Calculated properties

reaction Ti(CH3CH(CH2)CH3)Cl3* + H* → TiCl3* + CH3CH(CH3)CH3* on Al-terminated γ-TiAl(110)
functional: optB88-vdW//rev-vdW-DF2
remark: the same calculation in rev-vdW-DF2 missed its lab check; a much lower path may exist
activation energy relative to the separately adsorbed reactants: 1.30 eV

RuO3(OH)(a) + H(a) → RuO3(a) + H2O(a) on RuAl(100) (Al-terminated)
functional: optB88-vdW//rev-vdW-DF2
remark: the same calculation in rev-vdW-DF2 missed its lab check; a much lower path may exist; probably too high; only an estimate, as no saddle converged
activation energy relative to the separately adsorbed reactants: 2.38 eV

Langmuir–Hinshelwood step RhCl(PF3)2* + Al(CH3)2* → Al(CH3)2Cl* + Rh(PF3)2* on Rh(211)
functional: RPBE//rev-vdW-DF2
remark: a bond is so stretched that an adsorbate may be little more than its pieces; the barrier may be far too high, as the path may not begin at the reactant's lowest pose; only an estimate, as no saddle converged
activation energy relative to the separately adsorbed reactants: 0.72 eV

the reaction hfac* + H2O* → Hhfac* + OH* on Ir(111), Hhfac: hexafluoroacetylacetone (enol), hfac: hexafluoroacetylacetonate
functional: RPBE//rev-vdW-DF2
remark: a lower minimum lies just before the saddle; the top lies below the separated reactants or products
activation energy relative to the separately adsorbed reactants: 0.22 eV

TaBr5* + AlI3* -> AlBrI3* + TaBr4* on Al-terminated Al3Ta (110)
functional: rev-vdW-DF2
remark: this method missed its lab check; further bonds break past the saddle
activation energy relative to the separately adsorbed reactants: 0.67 eV

CHCHC* + O* → CCHC* + OH* on Ru(0001)
functional: optB88-vdW//rev-vdW-DF2
remark: the same calculation in rev-vdW-DF2 missed its lab check
activation energy relative to the separately adsorbed reactants: 1.83 eV

reaction Ti(Cp)* + H* → Ti* + CpH* on Si-terminated C49-TiSi2(021) (axes a < c < b)
functional: rev-vdW-DF2
remark: this method missed its lab check; only an estimate, as no saddle converged
activation energy relative to the separately adsorbed reactants: 2.74 eV

reaction MoO2Cl2* + SiH3* → MoO2Cl* + SiH3Cl* on Si-terminated hexagonal MoSi2(10-11)
functional: RPBE//rev-vdW-DF2
remark: further bonds break past the saddle
activation energy relative to the separately adsorbed reactants: 1.20 eV